DFT results

| Formula | Symmetry | System | Functional | Remark | ΔE_sub [eV] |
|---|---|---|---|---|---|
| Hf₄SbAs₂P | P-6m2 | Ag_Sb center, 1 in every 4 substituted | HSE06 | - | 2.25 |
| In₃Te₄ | R-3m | Zn_In center (site 1 of 2), 1 in every 12 substituted | HSE06+D3(BJ) | - | 0.23 |
| Ta2WMoS8 | Imm2 | As substituting for S (site 4 of 4), 1 in 16 | PET-OMat-S (machine-learned potential) | doubtful: it includes the strain energy of another functional's geometry | 1.48 |
| Sr₂RuCo₃Ge₄ | C222 | Fe_Co center (site 2 of 3), 1 in every 9 substituted | PBEsol | doubtful: it relaxed to a cell whose proportions differ from the given one's by over 8% | 0.31 |
| VMo₂TaS₈ | Pmm2 | W_Mo center (site 2 of 2), 1 in every 4 substituted | LDA | doubtful: it includes the strain energy of another functional's geometry | 0.25 |
| RbCl₂ | I4/mmm | Se_Cl center (6-fold site), 1 in every 20 substituted | r2SCAN | doubtful: the cell's symmetry or starting geometry may have kept it from a lower structure | 2.44 |
| Ti₄NbC₄ | I4/m | Si_C center, 1 in every 16 substituted | PBEsol | - | 3.08 |
| ScCu₉Ga₂ | C2/m | Zn_Ga center, 1 in every 6 substituted | r2SCAN | - | 0.08 |
| ScIn₂AlO₆ | C2/m | N_O center (3-fold site), 1 in every 24 substituted | PBEsol | - | 4.70 |
| wurtzite ZnS | P63mc | Re substituting for Zn, 1 in 24 | MACE-MPA-0+D3(BJ) (machine-learned potential) | - | 3.71 |
| Rb₂Po₃ | Cc | Cs_Rb center (site 2 of 2), 1 in every 12 substituted | HSE06 | doubtful: it includes the strain energy of another functional's geometry | -0.06 |
| HfS₃ | P2₁/m | Rh_Hf center, 1 in every 8 substituted | r2SCAN+rVV10 | - | 5.71 |
| ZrPd3Ge2 | Pmc21 | Al substituting for Ge (next to 8 Pd and 1 Zr), 1 in 8 | SevenNet-l3i5 (machine-learned potential) | - | -0.57 |
| SiO₂ | P1 | Pd_Si center (site 2 of 4), 1 in every 8 substituted | HSE06 | - | 10.98 |
| Ag₃Cu₂NiSn₂ | P-4m2 | Co_Ni center, 1 in every 4 substituted | r2SCAN | - | 0.92 |
| BaPt4Ge12 | Im-3 | Al substituting for Pt, 1 in 8 | r2SCAN | - | 1.51 |
| In6GaBi | P4/mmm | Sn substituting for In (next to 4 Ga and 8 In), 1 in 24 | HSE06 | doubtful: the k-mesh, or the interpolation on it, may be too coarse | 0.44 |
| Ta2Zn3Al3 | Pmmm | In substituting for Zn (next to 4 Al, 4 Ta and 4 Zn), 1 in 12 | rev-vdW-DF2 | doubtful: it includes the strain energy of another functional's geometry | 1.10 |
| double perovskite K₂LiAlH₆ | - | Sr_K center, 1 in every 8 substituted | vdW-DF3-opt2 | doubtful | 0.23 |
| Ni₆Ga₈Al | R-3 | Ge_Ga center (6-fold site), 1 in every 16 substituted | r2SCAN | - | 0.47 |
| Ag2In | P-6m2 | Al substituting for In (site 1 of 3), 1 in 16 | HSE06 | doubtful: it includes the strain energy of another functional's geometry | 0.05 |
| Ta₃V₇Ge₆ | P-62m | In_Ge center (next to 2 Ge, 2 Ta and 7 V), 1 in every 12 substituted | r2SCAN+SOC | doubtful: it includes the strain energy of another functional's geometry | 1.88 |
| SrBi₂ZrO₆ | R3 | Sn_Bi center (site 2 of 2), 1 in every 8 substituted | PBEsol | - | 0.46 |
| Cu6TaNbSe8 | I-4m2 | Sb substituting for Se (next to 3 Cu and 1 Ta), 1 in 16 | HSE06 | doubtful: it includes the strain energy of another functional's geometry | 2.42 |